DFT results

Ca₃BN₃ (P4/mmm), (110) surface, terminated by Ca₃BN₃ over Ca₃BN₃ / r²SCAN / calculated energy gap at the surface 0.88 eV
Ta₃O₆N (Cm), (010) surface, terminated by Ta₃O₆N over Ta₃O₆N / r²SCAN / calculated energy gap at the surface 1.84 eV
CaCu2O3 (Pmmn), (100) surface, ending in CaCu2O3 over CaCu2O3 / r²SCAN / calculated energy gap at the surface 0.79 eV
RuY₆I₁₀ (P1̄), (011) surface, terminated by I over I, I, Y, Y and Y / r2SCAN+rVV10 / calculated energy gap at the surface 0.29 eV